DFT results

With DFT (r2SCAN), we obtain for Sc2V2O7 in Fd-3m a largest site-resolved magnetic moment of 0.80 μ_B, a μ_0M_s of 0.21 T and an energy of the lowest non-ferromagnetic order relative to the ferromagnetic state of 8 meV per magnetic atom. Calculations on CrTe4V in P2/m with r2SCAN+rVV10 yield a mean atomic volume of 26 Å³ per atom. Calculations on Ta3Cr in Pm-3n (double counting: fixed, bands: pbesol, kelvin: 600) with PBEsol+DMFT at 600 K with a fixed double counting, paramagnetic yield a band gap of the paramagnetic state from DMFT of 0.0 eV, a correlation-induced mass enhancement calculated with DMFT of 1.74, an electronic specific heat coefficient γ per formula unit from dynamical mean-field theory of 27.6 mJ/(mol K²), a DMFT persistent local moment of 1.26 μ_B and a DMFT instantaneous local magnetic moment of 2.41 μ_B. With hybrid DFT (HSE06), we obtain for F3Fe in Pmma a largest site-resolved magnetic moment of 4.13 μ_B, a μ_0M_s of 0.00 T and an energy of the lowest non-ferromagnetic order relative to the ferromagnetic state of -120 meV per magnetic atom. In the lab, F3Fe (R-3c) shows a saturation magnetisation of 0.004 T (300 K). In the lab, F3Fe (pyrochlore, Fd-3m) shows an ordered moment of 3.32 μB (for Fe, neutron diffraction). With DFT (r2SCAN), we obtain for BMg2N4P in I-4 a theoretical direct band gap of 4.45 eV. With DFT (r2SCAN), we obtain for NiPtSi2V2 in Pmn21 a formation energy of -0.7 eV per atom. Calculations on the (01-15) face of F3In in R-3c with DFT (r2SCAN) yield an ionization potential (IP) of 9.2 eV. With a learned potential, on a structure that the potential relaxed and DFT didn't, we obtain for Co5H10V7 in P-4m2 a volume after relaxation with a machine-learning interatomic potential instead of DFT of 7.99 Å³ per atom, an E_f (MLIP energy and geometry, not DFT-relaxed) of -0.119 eV per atom and a MLP-predicted formation energy with respect to competing phases for a structure relaxed by the MLP only, without DFT of 70 meV/atom. With hybrid DFT (HSE06), we obtain for LiNbO3-type FeO3Sc a theoretical direct band gap of 4.12 eV. Calculations on Mg2MoSe6Sn in P21/m with r2SCAN+rVV10 yield a mean atomic volume of 23 Å³ per atom. With hybrid DFT (HSE06), we obtain for As4Hg9O16 in R3c a theoretical bandgap energy of 3.0 eV. Calculations on InO4Os in P21212 with DFT (r2SCAN) yield a formation energy of -1.4 eV per atom. With DFT (r2SCAN), we obtain for BCr8 in P-4m2 a magnetic moment of 0.0 μB per atom. With r2SCAN+U, we obtain for Ba2O4V in I4/mmm a rigidity modulus of 51 GPa and a tensile modulus of 131 GPa. Calculations on Hf2O6Pd in P321 with r2SCAN+rVV10 yield a mean atomic volume of 12 Å³ per atom. With the learned potential PET-MAD, at its own relaxed structure and not DFT's, we obtain for RhSc2 in I4/mcm an equilibrium volume predicted by a machine-learned interatomic potential of 19.79 Å³ per atom, an E_f (MLIP energies, MLIP-relaxed geometries) of -0.734 eV per atom and an energy relative to competing phases from a machine-learning potential at its own optimized geometries of 16 meV/atom. With DFT (r2SCAN), we obtain for La2N3Sc in C2/m a mean atomic volume of 16 Å³ per atom. With hybrid DFT (HSE06), we obtain for O2Sr in Cmmm a theoretical bandgap energy of 4.8 eV. Calculations on Ba2O3 in P4/nmm with DFT (r2SCAN) yield a formation energy of -2.4 eV per atom. With DFT (r2SCAN), we obtain for Ga2MoO6 in P2/c a magnetic moment of 0.0 μB per atom. Calculations on LiMgSc5V2N8 in P2/m with DFT (r2SCAN) yield a largest site-resolved magnetic moment of 1.30 μ_B, a μ_0M_s of 0.00 T and an energy of the lowest non-ferromagnetic order relative to the ferromagnetic state of -103 meV per magnetic atom. Calculations on CoMnN2Sr in R3 with DFT (r2SCAN) (remark: the magnetic order is undecided) yield a magnetic moment of 0.3 μB per atom. With DFT (r2SCAN), we obtain for Al3O5 in Immm a magnetic moment of 0.0 μB per atom. Calculations on NiTeO4 in Pnc2 with hybrid DFT (HSE06) yield an average altermagnetic splitting ⟨ΔE⟩ from HSE06 of 0.037 eV.